First-principles data

We ran r2SCAN on SrHg<sub>2</sub>O<sub>2</sub>Cl<sub>2</sub> (P2<sub>1</sub>/c) and found that its elastic stiffness constant C<sub>11</sub> is 72.5 GPa, its elastic stiffness constant C<sub>12</sub> is 39.2 GPa, its elastic stiffness constant C<sub>13</sub> is 34.2 GPa, its elastic stiffness constant C<sub>22</sub> is 68.9 GPa, its elastic stiffness constant C<sub>23</sub> is 33.1 GPa and its elastic stiffness constant C<sub>33</sub> is 59.4 GPa.
When La2RuPt3Al4 (P-4m2) is calculated with r2SCAN, the colour parameter L* is 79, the a* is -2, the color parameter b* is 3 and the C* (CIELAB color) is 3.
We ran r2SCAN on Ca6Mg5Ga (Immm) and found that its DOS at E<sub>F</sub> is 0.66 per eV per atom.
We ran r2SCAN on Y<sub>4</sub>Ni<sub>3</sub>Ga<sub>16</sub> (P4/mmm) and found that its average interband contribution to Im(ε) in the 800–2500 nm range is 46.
We ran r2SCAN on Ba<sub>2</sub>In<sub>3</sub>Ga<sub>4</sub>Sn (P-4m2) and found that its bulk modulus K is 46 GPa.
We ran r2SCAN on NiCu2Au (I-4m2) and found that its Fermi-level density of states g(E<sub>F</sub>) in the presence of SOC is 0.48 per eV per atom.
We ran HSE06 on BaLaAgTeSe<sub>2</sub> (Cmcm) and found that its computed smallest valence-to-conduction band separation at the same k-point is 2.08 eV, its computed band gap with SOC is 1.78 eV and its computed SOC-corrected minimum direct gap is 1.91 eV.
When FeV<sub>3</sub>Sb<sub>2</sub>(PO<sub>4</sub>)<sub>6</sub> (P1) is calculated with r2SCAN+U, the n(Fe 3d) per atom summed over filled states is 5.6, the iron 3d band centre (filled states only, valence band top at zero) is -7.30 eV, the n(V 3d) per atom summed over filled states is 3.0, the vanadium 3d band centre (filled states only, valence band top at zero) is -2.36 eV, the n(Sb 5s) per atom summed over filled states is 1.8 and the antimony 5s band centre (filled states only, valence band top at zero) is -7.66 eV.
When Sc<sub>5</sub>Fe<sub>2</sub>In<sub>4</sub> (Pbam) is calculated with r2SCAN, the first-neighbor distance r(Sc–Fe) is 2.64 Å, the first-neighbor distance r(Fe–In) is 2.77 Å and the first-neighbor distance r(Sc–In) is 2.99 Å.
We ran r2SCAN on Pt(PO<sub>4</sub>)(OH) (P-1) and found that its density-of-states mass of conduction electrons is 2.7 m_e, its effective density of states at the conduction band edge at 300 K is 1.1e+20 cm^-3, its energy separation between the two lowest conduction bands is 0.25 eV, its effective mass of a hole (m*<sub>h</sub>) is 2.6 m_e, its density-of-states mass m<sub>d</sub>* for holes is 8.8 m_e and its effective density of states in the valence band at 300 K is 6.5e+20 cm^-3.
We ran r2SCAN on Zr4TiCu (P4/mmm) and found that its electric field gradient (EFG) V<sub>zz</sub> at titanium nuclei is 1.18 ×10²¹ V/m², its quadrupole asymmetry parameter for titanium is 0.00, its magnitude of C<sub>Q</sub>(Ti) is 7.04 MHz, its highest NQR transition frequency for Ti is 1.51 MHz, its electric field gradient (EFG) V<sub>zz</sub> at copper nuclei is -3.13 ×10²¹ V/m² and its quadrupole asymmetry parameter for copper is 0.00.
When YbCu<sub>4</sub>Al<sub>8</sub> (I4/mmm) is calculated with r2SCAN, the real relative permittivity (n² − k²) at 633 nm is -3.4 and the imaginary part of the relative permittivity at 633 nm is 35.
We ran r2SCAN on SrZn<sub>6</sub>Ga<sub>2</sub> (P4/mmm) and found that its colour parameter L* is 86, its a* is -2, its color parameter b* is -2 and its C* (CIELAB color) is 3.
When PtAgAu<sub>3</sub> (C2/c) is calculated with HSE06, the computed E<sub>gap</sub> is 0.0 eV.
We ran r2SCAN+rVV10 shifted to the HSE06 gap on K2PbCl2F2 (I4/mmm) and found that its photon energy hν at the 1 per micron onset of direct absorption is 4.37 eV, its computed energy difference ΔE (absorption onset minus band gap) is 0.00 eV, its photon energy hν at the 10 per micron onset of direct absorption is 4.82 eV, its linear absorption coefficient (direct transitions, 589 nm) is 0.00 per μm and its theoretical maximum power conversion efficiency of a 0.5 μm thick solar cell from direct absorption is 0.0 %.
We ran r2SCAN on Ca<sub>3</sub>AgAu<sub>2</sub>In<sub>3</sub> (P-62m) and found that its first-neighbor distance r(Ag–In) is 2.86 Å, its first-neighbor distance r(Au–In) is 2.94 Å and its first-neighbor distance r(Ca–Au) is 3.12 Å.
We ran r2SCAN on Ta<sub>6</sub>Nb<sub>5</sub> (C2/m) and found that its average Bader volume per Ta atom is 18.6 Å3 and its average Bader volume per Nb atom is 17.4 Å3.
We ran r2SCAN on La<sub>12</sub>Ni<sub>6</sub>Si (Im-3) and found that its shear elastic modulus is 8.4 GPa, its E is 23.5 GPa, its Poisson ratio is 0.40, its theoretical density is 6.54 g/cc, its bulk modulus of elasticity is 39.3 GPa and its A^U is 0.38.
When C<sub>5</sub>H<sub>6</sub>N<sub>2</sub>O<sub>2</sub>S (P-1) is calculated with r2SCAN+rVV10, the elastic stiffness constant C<sub>24</sub> is -0.3 GPa, the elastic stiffness constant C<sub>25</sub> is -3.6 GPa, the elastic stiffness constant C<sub>26</sub> is 4.2 GPa, the elastic stiffness constant C<sub>34</sub> is 0.6 GPa, the elastic stiffness constant C<sub>35</sub> is 8.1 GPa and the elastic stiffness constant C<sub>36</sub> is 3.4 GPa.
When KSc(SeO<sub>3</sub>)<sub>2</sub> (P6<sub>3</sub>mc) is calculated with r2SCAN, the magnitude of C<sub>Q</sub>(Sc) is 7.14 MHz and the highest NQR transition frequency for Sc is 1.53 MHz.
When Cs<sub>2</sub>HgBr<sub>4</sub> (P2<sub>1</sub>/c) is calculated with r2SCAN+rVV10, the average Cs Bader charge is 0.86 e, the average Hg Bader charge is 0.65 e and the average Br Bader charge is -0.59 e.
We ran r2SCAN+rVV10 on C<sub>2</sub>H<sub>4</sub>F<sub>2</sub>O<sub>6</sub>Pb<sub>2</sub>S<sub>2</sub> (C2/c) and found that its magnitude of C<sub>Q</sub>(S) is 4.38 MHz, its highest NQR transition frequency for S is 2.20 MHz, its electric field gradient (EFG) V<sub>zz</sub> at fluorine nuclei is -1.33 ×10²¹ V/m² and its quadrupole asymmetry parameter for fluorine is 0.78.
We ran r2SCAN on MnPdAuZn (I-4m2) and found that its average Bader volume per Mn atom is 10.9 Å3, its average Bader volume per Pd atom is 17.8 Å3, its average Bader volume per Au atom is 20.5 Å3 and its average Bader volume per Zn atom is 11.7 Å3.
We ran r2SCAN+rVV10 on La4SnP2 (Cmcm) and found that its average Bader volume per La atom is 26.7 Å3, its average Bader volume per Sn atom is 47.4 Å3 and its average Bader volume per P atom is 32.9 Å3.
We ran r2SCAN+U on TlCrMoF<sub>6</sub> (C2/c) and found that its electron effective mass m* parallel to the reciprocal axis a* is 6.2 m_e and its effective electron mass in the c direction is 39 m_e.
When Rb4La3YS8 (R-3m) is calculated with r2SCAN+rVV10, the density-of-states mass of conduction electrons is 0.79 m_e, the effective density of states at the conduction band edge at 300 K is 1.8e+19 cm^-3, the energy separation between the two lowest conduction bands is 0.05 eV, the effective mass of a hole (m*<sub>h</sub>) is 1.3 m_e, the density-of-states mass m<sub>d</sub>* for holes is 2.5 m_e and the effective density of states in the valence band at 300 K is 9.9e+19 cm^-3.
When CaAl<sub>2</sub>SiO<sub>6</sub> (C2) is calculated with r2SCAN, the elastic stiffness constant C<sub>44</sub> is 105 GPa, the elastic stiffness constant C<sub>55</sub> is 74.5 GPa, the elastic stiffness constant C<sub>66</sub> is 91.2 GPa, the elastic stiffness constant C<sub>15</sub> is 25.6 GPa, the elastic stiffness constant C<sub>25</sub> is 21.3 GPa and the elastic stiffness constant C<sub>35</sub> is 6.9 GPa.
When Ti<sub>3</sub>Cu<sub>4</sub>In (P4/mmm) is calculated with r2SCAN, the n(In 5p) per atom summed over filled states is 3.0 and the DOS-weighted average of E − E<sub>F</sub> over occupied In 5p states is -3.45 eV.
When WFe<sub>4</sub>Pd (F-43m) is calculated with r2SCAN, the unscreened intraband plasma energy is 3.67 eV, the lowest plasmon energy ħω_pl is 16.29 eV, the localised surface plasmon Q factor (−ε<sub>1</sub>/ε<sub>2</sub>) for 633 nm light is 0.06, the absorptance averaged over the solar spectrum in the opaque limit is 38 %, the visible light transmittance of a 10 nm film is 17 % and the average interband contribution to Im(ε) in the 800–2500 nm range is 54.
We ran r2SCAN on RhSi<sub>3</sub>P<sub>3</sub> (P1) and found that its electron m* at 25° relative to [011] is 0.23 m_e, its electron m* at 22° relative to [110] is 0.51 m_e and its electron m* at 11° relative to [1−11] is 0.89 m_e.
We ran r2SCAN+rVV10 on BaIn<sub>3</sub>Bi<sub>4</sub> (C2/m) and found that its bulk modulus K is 40 GPa.
We ran r2SCAN on Y6Co2Al (Immm) and found that its ρλ along the worst axis is 57.0 ×10⁻¹⁶ Ω m² and its spin polarization P of the electric current is 21 %.